Crystal; Space group; System; Functional; Remark; Result
SnRbCl3; No. 11; -; r2SCAN; doubtful; hole mass (harmonic mean over directions) 1.138 m_e
Ga2ZnS2TeSe; No. 1; -; HSE06; -; "hole mass (harmonic mean over directions) 0.405 m_e; energy of mixing from ZnGa2S2Te2 and ZnGa2S2Se2 in the P1 structure 4.711 meV/atom"
ordered ZnAs0.25P1.75; No. 1; -; PBEsol; -; "hole mass (harmonic mean over directions) 0.419 m_e; median energy of the optical transitions 4.166 eV; energy of mixing from ZnP2 and ZnAs2 in the Pna21 structure 10.51 meV/atom"
Hg6BeMgS8; No. 216; -; r2SCAN; -; "hole mass (harmonic mean over directions) 0.298 m_e; energy of mixing from BeHg3S4 and MgHg3S4 in the P-43m structure 15.51 meV/atom"
HgCd5S3Se3; No. 8; -; LDA; -; hole mass (harmonic mean over directions) 0.162 m_e
ordered Sc0.3In0.1Ga0.2Al0.4N; No. 5; -; r2SCAN; doubtful; hole mass (harmonic mean over directions) 1.220 m_e
ordered Cs1.5Rb0.5PdH2; No. 38; -; PBEsol; doubtful; hole mass (harmonic mean over directions) 0.903 m_e
MnLiNaI2Br2; No. 5; -; r²SCAN+rVV10; -; "hole mass (harmonic mean over directions) 1.634 m_e; largest spin moment on one atom 4.492 μB"
GaSi2GeC3N; No. 6; -; r2SCAN; -; "hole mass (harmonic mean over directions) 0.554 m_e; shear modulus (Hill average) 167.2 GPa; Young's modulus (Hill average) 396.8 GPa; energy of mixing from GaSi3C3N and GaGe3C3N in the Pm structure -13.46 meV/atom; Poisson's ratio (Hill average) 0.187; Vickers hardness (empirical estimate) 25.25 GPa"
TaLi3O4; No. 217; -; PBEsol; -; hole mass (harmonic mean over directions) 2.081 m_e
SnMgSi2O6; No. 146; -; r²SCAN+rVV10; -; hole mass (harmonic mean over directions) 1.294 m_e
Y2CI2; P-3m1; sheet, 1 layer; r²SCAN+rVV10; -; hole mass (harmonic mean over directions) 0.363 m_e